Calculated properties

formula  case  functional  result
the first transition state in the aqueous cleavage of the Si-Ge bond of SiH2-Ge on an edge of a ten-atom cage cut from silicon and capped with H, as on a (100) face, with Si elsewhere (a cluster model of SiGe) by OH⁻  3 further explicit waters, etchant at 1 mol/L, direct path with no adduct; at this point: Si-O forms, Si-Ge breaks and H transfer  ωB97M-V/SMD//B3LYP-D4  Si–Ge(leaving group) Wiberg bond index 0.80; intrinsic atomic orbital (IAO) charge on the Si center 0.47 e; net atomic charge of the leaving Ge from IAO population analysis -0.20 e; WBI of the forming Si–O bond 0.23
first TS on the Si–Ge cleavage pathway for attack of HF together with H₃O⁺ on the SiGe model cluster SiH(OH)₂-GeH₃ in water  3 further explicit waters, etchant at 1 mol/L, its parts already together, associative path; at this point: Si-F forms and H transfer  ωB97M-V/SMD//B3LYP-D4  Si–Ge(leaving group) Wiberg bond index 0.91; intrinsic atomic orbital (IAO) charge on the Si center 1.27 e; net atomic charge of the leaving Ge from IAO population analysis 0.17 e; WBI of the forming Si–F bond 0.25
second transition state in the aqueous oxidation of the Si-Ge bond of SiH₂(GeH₃)-GeH₃ (a cluster model of SiGe) by H₂O₂  6 further explicit waters, etchant at 1 mol/L, multistep oxidation; at this point: Ge-O forms, Si-Ge breaks, O-O breaks and 3 H transfers  ωB97M-V/SMD//B3LYP-D4  Si–Ge(leaving group) Wiberg bond index 0.63; intrinsic atomic orbital (IAO) charge on the Si center 0.61 e; net atomic charge of the leaving Ge from IAO population analysis 0.09 e
second transition state in the aqueous oxidation of the Si-Ge bond of Si(OH)2-Ge on an edge of a ten-atom cage cut from silicon and capped with H, as on a (100) face, with Si elsewhere (a cluster model of SiGe) by peracetic acid  3 further explicit waters, etchant at 1 mol/L, multistep oxidation; at this point: Ge-O forms, Si-Ge breaks and O-O breaks  ωB97M-V/SMD//B3LYP-D4  Si–Ge(leaving group) Wiberg bond index 0.73; intrinsic atomic orbital (IAO) charge on the Si center 1.21 e; net atomic charge of the leaving Ge from IAO population analysis -0.13 e